DFT results

InSnTeI (Pmn21) by r2SCAN+rVV10 → formation energy -0.39 eV/atom